| Compound | Symmetry | Case | Method | Remark | Result |
|---|---|---|---|---|---|
| aqueous [SbF4(OH)]²⁻ ion | - | distorted square pyramidal, singlet | ωB97M-V/SMD//B3LYP-D4 with no outer waters | - | lowest Wiberg bond order from Sb to F 0.36; highest Wiberg bond order from Sb to F 0.38; Wiberg bond order from Sb to hydroxide 0.64 |
| interstitial oxygen near the interface between amorphous HfO2 and the underlying amorphous In2O3 | - | 2.3 Å into the amorphous In2O3 from interface 2, bonded to 1 In + 1 O at charge +2, bonded to 3 In at charge -2, Fermi level at the VBM of amorphous In2O3, against O2 molecules | r²SCAN | one site in one model; not checked against measurements | formation energy (charge 0) 0.99 eV |
| the reaction CH4* → CH3* + H* on Al/Co-terminated CoAl(110) precovered with 7.7 CH3 per nm² | - | 0.91 nm² cell | harmonic transition-state theory on r2SCAN+rVV10//rev-vdW-DF2 | the same calculation in rev-vdW-DF2 missed its lab check on clean surfaces' barriers; the barrier may be too high, as the path starts above the reactants' lowest state; the program warned about an electronic state; the slab's lower magnetic state isn't used | log10 of the forward rate constant in s⁻¹ (200 °C) -3.1; log10 of the forward rate constant in s⁻¹ (300 °C) -0.9; log10 of the forward rate constant in s⁻¹ (400 °C) 0.6; log10 of the reaction probability per collision from the gas (300 °C, if the layer doesn't block it) -12.3 |
| H3PO4-promoted aqueous-phase hydrolysis of the Si-Ge linkage in the SiH(OH)2-GeH3 cluster representing SiGe | - | 3 further explicit waters, etchant at 1 mol/L, an alternative to the lowest path found, associative path | ωB97M-V/C-PCM//B3LYP-D4 | this method missed its lab check; ωB97M-V's barriers for Ge and SiGe are far above those from measured etch rates | Gibbs energy barrier at 25 °C (largest rise from the reactants or any minimum reached first) 85.7 kJ/mol |
| near-interface C vacancy, SiO2 on the polar faces of 4H SiC, model no. 3 | - | 5.8 Å into the 4H-SiC from interface 2, the C face, (000-1), of 4H-SiC against SiO2, at a site bonded to 4 Si | TASK | one site in one model; shallow levels aren't counted | stable charge with the Fermi level at the VBM of 4H-SiC 2 e; stable charge with the Fermi level at the CBM of 4H-SiC -2 e |
| amorphous In2O3 | - | In atom (bonded to 6 O; 2.64 Å from the defect) at interstitial H (charge -1; as a hydroxyl; nearest metals In at 2.5 Å, In at 2.6 Å, In at 2.6 Å, In at 2.7 Å and In at 3.0 Å) | r²SCAN | such values missed their lab check, which had only other elements; a learned potential made the glass; it may ionize in a larger cell; metals trap two of the electrons, and in HSE06 such forms are almost never as stable as charge +1; includes a lasting rearrangement of the glass | quadrupole coupling C_Q of ¹¹⁵In 205 MHz; field-gradient asymmetry η 0.64 |
| indium gallium zinc oxide (InGaZnO4) | P2/m, #10 | Hf-Li pair (HfIn–LiZn), Ga and Zn ordered in rows, charge +1, spin 1/2, on the In site with 6 O at a mean 2.19 Å, about C1 symmetry | HSE06 | - | net spin on all the Ga atoms -0.02 electrons; net spin on all the Hf atoms 0.00 electrons; net spin on all the In atoms 0.00 electrons; net spin on all the Li atoms 0.00 electrons; net spin on all the O atoms 1.02 electrons; net spin on all the Zn atoms 0.01 electrons |
| non-crystalline In-Zn oxide of metal composition In:Zn = 1:1 | - | Zn atom (bonded to 4 O; 2.95 Å from the defect) at an O vacancy with one H 3.6 Å away (charge -1; as H on metal; the missing O was bonded to 1 In and 3 Zn; the metals nearest to the vacant site are In at 2.0 Å, Zn at 2.1 Å, In at 2.4 Å, In at 2.6 Å and Zn at 3.1 Å) | HSE06 on r2SCAN geometries | such values missed their lab check; a learned potential made the glass; it may ionize in a larger cell; metals trap two of the electrons, and in HSE06 such forms are almost never as stable as charge +1 | quadrupole coupling C_Q of ⁶⁷Zn -26.8 MHz |
| amorphous multicomponent oxide with In, Ga and Zn cations in a mole ratio of 1:4:1 | - | O atom (bonded to 1 In, 1 Ga and 1 Zn; 3.18 Å from the defect) at interstitial H (charge +1; as a hydroxyl; nearest metals Ga at 2.4 Å, In at 2.7 Å, Ga at 3.0 Å, Zn at 3.1 Å and Ga at 3.4 Å) | r²SCAN | not checked against measurements; a learned potential made the glass; without the cell's charged background, about 0.2 eV higher per unit of positive charge; with the core hole its sign may differ | initial-state O 1s binding-energy shift (relative to its element's mean in the defect-free film) -0.19 eV; initial-state O 1s binding-energy shift (relative to the same atom without the defect) 0.11 eV |
| elementary step cyclo[CCCCHCH]_ads → CCHCHCC_ads at the Si/Ti-terminated Ti5Si3(0001) surface | - | - | r2SCAN+rVV10//rev-vdW-DF2 | the same calculation in rev-vdW-DF2 missed its lab check; run without spin, with rev-vdW-DF2's change with spin added; the program warned about an electronic state | activation barrier from the adsorbed reactant 1.45 eV |
| reaction Al(C2H5)(acac)* → Al(C2H5)* + acac* on Al/Cu-terminated θ-CuAl2(101) | - | acac: acetylacetonate | rev-vdW-DF2 | this method puts whole depositions too far uphill | reaction energy (each species adsorbed separately) 0.74 eV |
| decomposition of surface-bound SiH2I2 to surface-bound SiH2I and I on Si-terminated CoSi2(111) bearing an I precoverage of 6.3 per nm² | - | 1.12 nm² cell | harmonic transition-state theory on optB88-vdW//rev-vdW-DF2 | the same calculation in rev-vdW-DF2 missed its lab check on clean surfaces' barriers; the layer has a lower arrangement that the search missed; a lower path may have been missed | log10 of the forward rate constant in s⁻¹ (200 °C) -0.8; log10 of the forward rate constant in s⁻¹ (300 °C) 1.5; log10 of the forward rate constant in s⁻¹ (400 °C) 3.1; log10 of the reaction probability per collision from the gas (300 °C, if the layer doesn't block it) -10.4 |